First-principles data

wurtzite beryllium oxide (space group P63mc, #186), V_O, spin-polarized, total moment 1 μB at charge state -3 and 0 μB at charge state -4, not the lowest-energy structure but a metastable one at charge state -3 / HSE (remark: one charge is never the lowest (negative U); the same atoms are lower as another defect; an unsure charge correction; one vibration describes it poorly; such values missed their lab check) / Huang Rhys factor (charge -3, from the geometry of charge -4): 23 / effective phonon energy (charge -3, along the -3/-4 configuration coordinate): 75 meV / Huang Rhys factor (charge -4, from the geometry of charge -3): 19 / effective phonon energy (charge -4, along the -3/-4 configuration coordinate): 61 meV
the reaction HCHO* → HCO* + H* on Ru(0001) precovered with 1.3 dmpd per nm², 1.59 nm² cell, dmpd: 2,4-dimethylpentadienyl / rev-vdW-DF2 (remark: this method missed its lab check on clean surfaces' barriers; an adsorbed state may be short-lived) / reverse activation barrier from the separately adsorbed products: 0.64 eV
rutile GeO2 (space group P42/mnm), N on O's site, net spin 0 μB at charge +5 and 1 μB at charge +4, in a metastable form at charge +5 / r²SCAN (remark: it has rearranged away from the named sites; the same atoms are lower as another defect; an unsure charge correction; one charge would lose its carrier to a band; this method missed its lab check) / transition level above valence band (+5/+4): -0.90 eV / transition level below conduction band (+5/+4): 3.40 eV
F_O defect in amorphous InGaZnO4, average of 3 sites where the defect anion has 2 In and 1 Ga neighbors, Fermi level at the CBM, relative to ½F2 and ½O2 / HSE (remark: a learned potential made the glass; not checked against measurements; some sites trap no further electrons) / formation energy (charge +1): -0.89 eV
the reaction Rh(EtCp)(cod)* → Rh(cyclo[CCH2CH2CHCHCH2CH2CH])(EtCp)* + H* on Rh(211) precovered with 11.2 H per nm², 1.78 nm² cell, cod: 1,5-cyclooctadiene / rev-vdW-DF2 (remark: the barrier may be too high, as the path starts above the reactants' lowest state) / C-H distance in the transition state (breaking bond): 1.59 Å / magnitude of the transition state's imaginary frequency (rigid slab): 719 cm-1 / net Bader charge on the adsorbate in the transition state: -0.02 e / zero-point correction to the forward barrier: -0.17 eV
SiCl4 adsorbed on Si-terminated CoSi2(111) precovered with 3.4 acac per nm², 1.49 nm² cell, acac: acetylacetonate / r²SCAN+rVV10//rev-vdW-DF2 (remark: the same calculation in rev-vdW-DF2 missed its lab check on clean surfaces; the surface itself rearranges; the layer rearranges into a lower form than its reference; the layer has a lower arrangement that the search missed) / adsorption energy (negative if bound): -0.36 eV
ordered Ga0.75Al0.25P (space group P-43m, #215), C_Ga, atomically ordered alloy, each species in equilibrium with its pure elemental phase / r²SCAN with HSE06 band edges (remark: not checked against measurements) / formation energy with Fermi level in mid gap: 4.70 eV / most stable charge with Fermi level in mid gap: 1 e
clean Pt(111), reaction Et* → CH2=CH2* + H* (ligand's decomposition on a metal; following C2H6 → Et* + H), 1.07 nm² supercell / rev-vdW-DF2//r²SCAN+rVV10 (remark: its electronic state is in doubt) / activation barrier: 0.68 eV / reverse barrier: 0.90 eV
bare m-ZrO2(-111) surface, C atom (bonded to 3 H and N; one of 4 alike) of intact adsorbed Zr(NEtMe)4, coverage = 0.75/nm2 / PBEsol ΔSCF on r²SCAN+rVV10 geometries (remark: not checked against measurements) / core-level C 1s binding-energy shift (relative to C bonded to 3 H and N in gaseous Zr(NEtMe)4, a mean over 4 such atoms): -0.65 eV
CH3C(CH)O adsorbed on Al/Cu-terminated η2-CuAl(001) (axes b < c < a) / optB88-vdW//rev-vdW-DF2 (remark: the same calculation in rev-vdW-DF2 missed its lab check) / formation energy (against CH4(g), H2O(g) and H2(g)): 1.42 eV
trinickel silicide (space group Pm-3m, #221), I_i, I on the Si site with the host atom pushed off it, p(I2) = 1 bar, assuming no compound formation / RPBE on rescaled r²SCAN geometries (remark: not checked against measurements; the lowest interstitial has a host atom off its site, which may take a high barrier to reach; the whole cell distorts with the interstitial, so it may depend much on the cell's size; the small cell strains the interstitial, raising its energy) / log10 of the solubility in I atoms per host atom (100 °C): -101.3 / log10 of the solubility in I atoms per host atom (400 °C): -57.8 / log10 of the solubility in I atoms per host atom (800 °C): -37.5
C-substituted BP (F-43m, 1.56% C occupancy on the B site, 6.7×10²⁰ cm⁻³), neutral dopants arranged periodically, cell fixed to the undoped r2SCAN cell / r²SCAN (remark: the same calculation in HSE06 missed its lab check) / change from spin-orbit coupling in the optical effective mass (undoped host with as many electrons in rigid bands): 0.0 %
hydrogen-passivated Ge(100)-2×1 surface with one hydrogen atom on each dimer atom, etch step (*Ge)2(*GeH)Ge(OH) + H2O(g) + NH3(g) → (*Ge)2Ge(OH)2 + *GeH2 + NH3(g) (H2O breaking the Ge-Ge dimer bond, with NH3 as the proton's relay), cell area 1.28 nm² / r²SCAN+rVV10 (remark: its k-points omit Γ, so the gap may be too wide; other bonds change too) / calculated gap of the thin slab with its surface states (after the step, with any gaseous product gone): 1.47 eV
diniobium nitride (space group P-31m, #162), vacancy-assisted palladium migration, substitutional on the Nb site, paired with a Nb vacancy, chemical potentials limited by the elemental phases or spontaneous vacancy formation, competing compounds neglected / optB86b-vdW on r²SCAN geometries (remark: the same calculation in r2SCAN missed its lab check; diffusion in real samples may be far faster) / activation energy of diffusion with equilibrium vacancies (Nb-rich): 5.87 eV / activation energy of diffusion with equilibrium vacancies (N-rich): 4.29 eV
tantalum hemicarbide (space group P-3m1, #164), vacancy-assisted zirconium migration, substitutional on the Ta site, paired with V_Ta / PBEsol on r²SCAN geometries (remark: not checked against measurements) / solute-vacancy binding energy (positive if they attract): 0.41 eV
reaction Mo(N(CH3)2)4* → Mo(CH3NCH2)(N(CH3)2)3* + H* on Si-terminated Mo5Si3(110) / RPBE//rev-vdW-DF2 (remark: this method puts whole depositions too far uphill) / reaction energy (each species adsorbed separately): 0.35 eV